Within PBEsol+SOC, LiNi5 (space group Cmmm) is found to have a D(E) averaged from about 0.2 eV below to about 0.2 eV above EF of 1.264 states/eV per atom, a highest spin moment of any atom of 0.533 Bohr magnetons and a maximum magnitude of the site-projected orbital moment of 0.052 Bohr magnetons.
C3LuN6Y (space group Cm) was studied in DFT-r2SCAN (remark: doubtful), where its reciprocal of the direction-averaged inverse hole effective mass equals 1.496 m₀.
Within DFT-HSE06, Li2O8Ti3Zn (space group P213) (-0.8% biaxial strain in the (001) plane) is found to have a calculated minimum direct energy gap of 4.934 eV.
Within SevenNet-0+D3(BJ) (machine-learned potential), LiO6Pb2Sc (space group R3) is found to have a V/N of 12.6 Å³/atom.